Calculated properties

Formula; Symmetry; System; Method; Remark; Result
Ge4Se3S; P-1; germanium-site zirconium (Zr_Ge), an ordered alloy, on the 2i site with 1 S + 2 Se neighbours at a mean 2.53 Å; r2SCAN+rVV10 with HSE06 band edges; a lower state may be missing; "zero-phonon line (ZPL) for electron capture at q = +2 0.90 eV; relaxation energy for electron capture in charge state +2 0.17 eV; mean phonon energy ħω for electron capture at q = +2 19 meV; HR factor S, lower limit (e⁻ capture, charge state +2) 8.9; classical barrier height E_b for radiationless electron capture at defect charge +2 0.75 eV; spectral width of the emission at T = 300 K (e⁻ capture, initial q = +2) 0.23 eV"
β-Ga2O3; C2/m; Br on O's site, on the 4i site with 3 Ga neighbours at a mean 1.91 Å; r2SCAN with HSE06 band edges; "the carriers may be the host's own; a charge may not be stable; this method missed its lab check on levels"; "zero-phonon line (ZPL) for electron capture at q = +2 3.74 eV; relaxation energy for electron capture in charge state +2 0.71 eV; mean phonon energy ħω for electron capture at q = +2 41 meV; HR factor S, lower limit (e⁻ capture, charge state +2) 17.5; classical barrier height E_b for radiationless electron capture at defect charge +2 3.20 eV; spectral width of the emission at T = 300 K (e⁻ capture, initial q = +2) 0.50 eV"
rutile titanium dioxide; P42/mnm; interstitial tantalum atom (Ta_i); DFT-HSE06; "a lower state may be missing; a less sure level; an unsure finite-size correction; the guest may have taken a host atom's site; this method missed its lab check on levels"; "ZPL for capture of a valence-band hole (initial charge state +4) 3.12 eV; lattice relaxation energy for hole capture by the +4 charge state 0.86 eV; average phonon energy for hole capture in charge state +4 80 meV; Huang–Rhys factor S (lower bound, hole capture, q = +4) 10.8; classical barrier for nonradiative hole capture in charge state +4 1.48 eV; free-to-bound emission peak (radiative hole capture, initial q = +4) 2.26 eV"
silicon carbodiimide nitride (Si2CN4); Aea2; nitrogen-site boron (B_N), on the 8b site with 1 C neighbours at a mean 1.21 Å; DD-RSH-CAM; -; "ZPL for capture of a valence-band hole (initial charge state 0) 3.85 eV; lattice relaxation energy for hole capture by the 0 charge state 2.39 eV; average phonon energy for hole capture in charge state 0 70 meV; Huang–Rhys factor S (lower bound, hole capture, q = 0) 34.0; classical barrier for nonradiative hole capture in charge state 0 0.22 eV; free-to-bound emission peak (radiative hole capture, initial q = 0) 1.46 eV"
ScAl7N8; Cm; scandium-site beryllium (Be_Sc), an ordered alloy; DFT-HSE06; not checked against measurements; "zero-phonon line (ZPL) for electron capture at q = 0 4.12 eV; relaxation energy for electron capture in charge state 0 1.24 eV; mean phonon energy ħω for electron capture at q = 0 65 meV; HR factor S, lower limit (e⁻ capture, charge state 0) 19.2; classical barrier height E_b for radiationless electron capture at defect charge 0 1.68 eV; photoluminescence peak energy for radiative recombination of a conduction-band electron with the defect in charge state 0 2.88 eV"
monoclinic hafnium oxide; P21/c; hafnium-site ruthenium (Ru_Hf); DFT-HSE06; -; "zero-phonon line (ZPL) for electron capture at q = 0 2.96 eV; relaxation energy for electron capture in charge state 0 0.86 eV; mean phonon energy ħω for electron capture at q = 0 77 meV; HR factor S, lower limit (e⁻ capture, charge state 0) 11.2; classical barrier height E_b for radiationless electron capture at defect charge 0 1.28 eV; photoluminescence peak energy for radiative recombination of a conduction-band electron with the defect in charge state 0 2.10 eV"
zincblende aluminum arsenide; F-43m; aluminum-site barium (Ba_Al); r2SCAN with HSE06 band edges; this method missed its lab check on levels; "ZPL for capture of a valence-band hole (initial charge state -1) 1.24 eV; lattice relaxation energy for hole capture by the -1 charge state 0.26 eV; average phonon energy for hole capture in charge state -1 28 meV; Huang–Rhys factor S (lower bound, hole capture, q = -1) 9.1; classical barrier for nonradiative hole capture in charge state -1 0.95 eV; spectral width of the emission at T = 300 K (h⁺ capture, initial q = -1) 0.28 eV"
GaAl7N8; Cm; gallium-site cadmium (Cd_Ga), an ordered alloy; DD-RSH-CAM; "a lower state may be missing; this method missed its lab check on levels"; "zero-phonon line (ZPL) for electron capture at q = 0 4.45 eV; relaxation energy for electron capture in charge state 0 0.66 eV; mean phonon energy ħω for electron capture at q = 0 75 meV; HR factor S, lower limit (e⁻ capture, charge state 0) 8.9; classical barrier height E_b for radiationless electron capture at defect charge 0 5.43 eV; photoluminescence peak energy for radiative recombination of a conduction-band electron with the defect in charge state 0 3.79 eV"
α-calcium fluoride; -; interstitial oxygen atom (O_i); r2SCAN with HSE06 band edges; "a lower state may be missing; the guest may have taken a host atom's site"; "ZPL for capture of a valence-band hole (initial charge state -2) 5.06 eV; lattice relaxation energy for hole capture by the -2 charge state 1.62 eV; average phonon energy for hole capture in charge state -2 42 meV; Huang–Rhys factor S (lower bound, hole capture, q = -2) 38.9; classical barrier for nonradiative hole capture in charge state -2 1.82 eV; spectral width of the emission at T = 300 K (h⁺ capture, initial q = -2) 0.75 eV"
β-silicon nitride; P63/m; silicon-site chromium (Cr_Si); DFT-HSE06; this method missed its lab check on levels; "zero-phonon line (ZPL) for electron capture at q = 0 3.22 eV; relaxation energy for electron capture in charge state 0 0.88 eV; mean phonon energy ħω for electron capture at q = 0 110 meV; HR factor S, lower limit (e⁻ capture, charge state 0) 8.0; classical barrier height E_b for radiationless electron capture at defect charge 0 1.56 eV; photoluminescence peak energy for radiative recombination of a conduction-band electron with the defect in charge state 0 2.34 eV"
HZO (HfZrO4); Cmmm; oxygen-site fluorine (F_O), on the 4g site with 1 Hf + 2 Zr neighbours at a mean 2.10 Å; DD-RSH-CAM; "a lower state may be missing; this method missed its lab check on levels"; "ZPL for capture of a valence-band hole (initial charge state 0) 5.88 eV; lattice relaxation energy for hole capture by the 0 charge state 0.97 eV; average phonon energy for hole capture in charge state 0 79 meV; Huang–Rhys factor S (lower bound, hole capture, q = 0) 12.3; classical barrier for nonradiative hole capture in charge state 0 6.18 eV; free-to-bound emission peak (radiative hole capture, initial q = 0) 4.90 eV"
3C-silicon carbide; F-43m; carbon-site lithium (Li_C); r2SCAN with HSE06 band edges; an unsure finite-size correction; "ZPL for capture of a valence-band hole (initial charge state +2) 1.38 eV; lattice relaxation energy for hole capture by the +2 charge state 0.42 eV; average phonon energy for hole capture in charge state +2 73 meV; Huang–Rhys factor S (lower bound, hole capture, q = +2) 5.7; classical barrier for nonradiative hole capture in charge state +2 0.54 eV; spectral width of the emission at T = 300 K (h⁺ capture, initial q = +2) 0.44 eV"
diamond (carbon); -; Mn substitutional; r2SCAN with HSE06 band edges; this method missed its lab check on levels; "ZPL for capture of a valence-band hole (initial charge state -1) 3.13 eV; lattice relaxation energy for hole capture by the -1 charge state 0.02 eV; spectral width of the emission at T = 300 K (h⁺ capture, initial q = -1) 0.08 eV"
B-tantalum pentoxide; C2/c; tantalum-site manganese (Mn_Ta); DD-RSH-CAM; this method missed its lab check on levels; "ZPL for capture of a valence-band hole (initial charge state -3) 3.40 eV; lattice relaxation energy for hole capture by the -3 charge state 1.44 eV; average phonon energy for hole capture in charge state -3 79 meV; Huang–Rhys factor S (lower bound, hole capture, q = -3) 18.2; classical barrier for nonradiative hole capture in charge state -3 0.67 eV; free-to-bound emission peak (radiative hole capture, initial q = -3) 1.96 eV"
tungsten trioxide (WO3); P21/c; tungsten-site hafnium (Hf_W); r2SCAN with HSE06 band edges; -; "zero-phonon line (ZPL) for electron capture at q = -1 2.09 eV; relaxation energy for electron capture in charge state -1 1.11 eV; mean phonon energy ħω for electron capture at q = -1 55 meV; HR factor S, lower limit (e⁻ capture, charge state -1) 20.2; classical barrier height E_b for radiationless electron capture at defect charge -1 0.21 eV; spectral width of the emission at T = 300 K (e⁻ capture, initial q = -1) 0.66 eV"
rutile germanium dioxide; P42/mnm; oxygen-site nitrogen (N_O); DFT-HSE06; not checked against measurements; "ZPL for capture of a valence-band hole (initial charge state -1) 2.22 eV; lattice relaxation energy for hole capture by the -1 charge state 1.20 eV; average phonon energy for hole capture in charge state -1 69 meV; Huang–Rhys factor S (lower bound, hole capture, q = -1) 17.4; classical barrier for nonradiative hole capture in charge state -1 0.22 eV; free-to-bound emission peak (radiative hole capture, initial q = -1) 1.02 eV"
cubic indium phosphide; F-43m; interstitial zinc atom (Zn_i); DFT-HSE06; "a lower state may be missing; this method missed its lab check on levels"; "ZPL for capture of a valence-band hole (initial charge state +1) 1.26 eV; lattice relaxation energy for hole capture by the +1 charge state 0.13 eV; free-to-bound emission peak (radiative hole capture, initial q = +1) 1.13 eV; spectral width of the emission at T = 300 K (h⁺ capture, initial q = +1) 0.19 eV"
PZT 50/50 (Pb2ZrTiO6); R3m; interstitial aluminum atom (Al_i); DFT-HSE06; "a lower state may be missing; a charge may not be stable; this method missed its lab check on levels"; "ZPL for capture of a valence-band hole (initial charge state +2) 3.27 eV; lattice relaxation energy for hole capture by the +2 charge state 0.95 eV; average phonon energy for hole capture in charge state +2 81 meV; Huang–Rhys factor S (lower bound, hole capture, q = +2) 11.7; classical barrier for nonradiative hole capture in charge state +2 1.42 eV; free-to-bound emission peak (radiative hole capture, initial q = +2) 2.32 eV"
2H-tungsten diselenide; -; interstitial nickel atom (Ni_i); r2SCAN+rVV10 with HSE06 band edges; a lower state may be missing; "zero-phonon line (ZPL) for electron capture at q = +1 1.33 eV; relaxation energy for electron capture in charge state +1 0.03 eV; spectral width of the emission at T = 300 K (e⁻ capture, initial q = +1) 0.09 eV"
wurtzite aluminum nitride; -; interstitial chromium atom (Cr_i); DFT-HSE06; "a lower state may be missing; this method missed its lab check on levels"; "ZPL for capture of a valence-band hole (initial charge state +1) 2.88 eV; lattice relaxation energy for hole capture by the +1 charge state 0.68 eV; average phonon energy for hole capture in charge state +1 91 meV; Huang–Rhys factor S (lower bound, hole capture, q = +1) 7.4; classical barrier for nonradiative hole capture in charge state +1 1.79 eV; free-to-bound emission peak (radiative hole capture, initial q = +1) 2.20 eV"
alpha-molybdenum ditelluride; -; molybdenum-site titanium (Ti_Mo); r2SCAN+rVV10 with HSE06 band edges; this method missed its lab check on levels; "ZPL for capture of a valence-band hole (initial charge state -2) 0.73 eV; lattice relaxation energy for hole capture by the -2 charge state 0.05 eV; spectral width of the emission at T = 300 K (h⁺ capture, initial q = -2) 0.12 eV"
InAl7N8; Cm; indium-site bismuth (Bi_In), an ordered alloy; DD-RSH-CAM; -; "zero-phonon line (ZPL) for electron capture at q = +2 2.63 eV; relaxation energy for electron capture in charge state +2 0.82 eV; mean phonon energy ħω for electron capture at q = +2 87 meV; HR factor S, lower limit (e⁻ capture, charge state +2) 9.4; classical barrier height E_b for radiationless electron capture at defect charge +2 1.01 eV; photoluminescence peak energy for radiative recombination of a conduction-band electron with the defect in charge state +2 1.82 eV"
hexagonal boron nitride; -; Zn replacing B; DFT-HSE06; not checked against measurements; "zero-phonon line (ZPL) for electron capture at q = 0 3.60 eV; relaxation energy for electron capture in charge state 0 0.56 eV; mean phonon energy ħω for electron capture at q = 0 129 meV; classical barrier height E_b for radiationless electron capture at defect charge 0 4.10 eV; photoluminescence peak energy for radiative recombination of a conduction-band electron with the defect in charge state 0 3.04 eV; spectral width of the emission at T = 300 K (e⁻ capture, initial q = 0) 0.64 eV"
c-indium oxide; -; interstitial chlorine atom (Cl_i); r2SCAN with HSE06 band edges; "a lower state may be missing; a charge may not be stable"; "ZPL for capture of a valence-band hole (initial charge state -1) 1.84 eV; lattice relaxation energy for hole capture by the -1 charge state 0.70 eV; average phonon energy for hole capture in charge state -1 30 meV; Huang–Rhys factor S (lower bound, hole capture, q = -1) 23.1; classical barrier for nonradiative hole capture in charge state -1 0.46 eV; spectral width of the emission at T = 300 K (h⁺ capture, initial q = -1) 0.47 eV"
ZnTe; F-43m; interstitial Si; r2SCAN+rVV10 with HSE06 band edges; a lower state may be missing; "ZPL for capture of a valence-band hole (initial charge state +1) 1.18 eV; lattice relaxation energy for hole capture by the +1 charge state 0.32 eV; average phonon energy for hole capture in charge state +1 16 meV; Huang–Rhys factor S (lower bound, hole capture, q = +1) 19.4; classical barrier for nonradiative hole capture in charge state +1 0.59 eV; spectral width of the emission at T = 300 K (h⁺ capture, initial q = +1) 0.31 eV"
zincblende GeSi; -; germanium-site platinum (Pt_Ge); DFT-HSE06; -; ZPL for capture of a valence-band hole (initial charge state -1) 0.65 eV
ferroelectric LiNbO3; R3c; Ge on Nb's site; r2SCAN with HSE06 band edges; this method missed its lab check on levels; "zero-phonon line (ZPL) for electron capture at q = 0 3.81 eV; relaxation energy for electron capture in charge state 0 1.20 eV; mean phonon energy ħω for electron capture at q = 0 59 meV; HR factor S, lower limit (e⁻ capture, charge state 0) 20.2; classical barrier height E_b for radiationless electron capture at defect charge 0 1.43 eV; spectral width of the emission at T = 300 K (e⁻ capture, initial q = 0) 0.69 eV"
normal spinel magnesium aluminate; -; magnesium-site molybdenum (Mo_Mg); r2SCAN with HSE06 band edges; -; "ZPL for capture of a valence-band hole (initial charge state +1) 4.18 eV; lattice relaxation energy for hole capture by the +1 charge state 1.37 eV; average phonon energy for hole capture in charge state +1 84 meV; Huang–Rhys factor S (lower bound, hole capture, q = +1) 16.4; classical barrier for nonradiative hole capture in charge state +1 1.44 eV; spectral width of the emission at T = 300 K (h⁺ capture, initial q = +1) 0.83 eV"
2H-MoS2; P63/mmc; interstitial Ru; DD-RSH-CAM; "a lower state may be missing; a charge may not be stable; this method missed its lab check on levels"; "zero-phonon line (ZPL) for electron capture at q = +1 0.89 eV; relaxation energy for electron capture in charge state +1 0.14 eV; mean phonon energy ħω for electron capture at q = +1 40 meV; HR factor S, lower limit (e⁻ capture, charge state +1) 3.5; classical barrier height E_b for radiationless electron capture at defect charge +1 1.00 eV; photoluminescence peak energy for radiative recombination of a conduction-band electron with the defect in charge state +1 0.75 eV"
hexagonal La2O3; P-3m1; Re on La's site; r2SCAN with HSE06 band edges; -; "ZPL for capture of a valence-band hole (initial charge state 0) 2.86 eV; lattice relaxation energy for hole capture by the 0 charge state 1.03 eV; average phonon energy for hole capture in charge state 0 71 meV; Huang–Rhys factor S (lower bound, hole capture, q = 0) 14.5; classical barrier for nonradiative hole capture in charge state 0 0.81 eV; spectral width of the emission at T = 300 K (h⁺ capture, initial q = 0) 0.68 eV"
zeta-niobium pentoxide; -; interstitial silicon atom (Si_i); DD-RSH-CAM; "a lower state may be missing; a less sure level; this method missed its lab check on levels"; "ZPL for capture of a valence-band hole (initial charge state +3) 3.77 eV; lattice relaxation energy for hole capture by the +3 charge state 1.13 eV; average phonon energy for hole capture in charge state +3 84 meV; Huang–Rhys factor S (lower bound, hole capture, q = +3) 13.5; classical barrier for nonradiative hole capture in charge state +3 1.54 eV; free-to-bound emission peak (radiative hole capture, initial q = +3) 2.64 eV"
rutile tin dioxide; P42/mnm; tin-site magnesium (Mg_Sn); r2SCAN with HSE06 band edges; -; "ZPL for capture of a valence-band hole (initial charge state -2) 1.57 eV; lattice relaxation energy for hole capture by the -2 charge state 0.31 eV; average phonon energy for hole capture in charge state -2 53 meV; Huang–Rhys factor S (lower bound, hole capture, q = -2) 5.8; classical barrier for nonradiative hole capture in charge state -2 1.27 eV; spectral width of the emission at T = 300 K (h⁺ capture, initial q = -2) 0.34 eV"